DFT results

crystal & system & functional & mean bond length from Cu to the ligand's alcohol OH [Å] & d_avg(Cu–OH₂) [Å] & number of hydrogen bonds donated to outer-sphere water molecules & number of H-bonds accepted by the solute from the outer waters \\
\hline
[Cu(C₄H₄O₆)(H₂O)₂]⁻(aq) & roughly seesaw, singlet, ligand bound by 2 alcohol OH, protonated at coordinated alcohol O ×2; ligand, in any protonation state: L-tartrate & B3LYP-D4/C-PCM with 12 explicit outer waters & 2.452 & 1.966 & 4 & 8 \\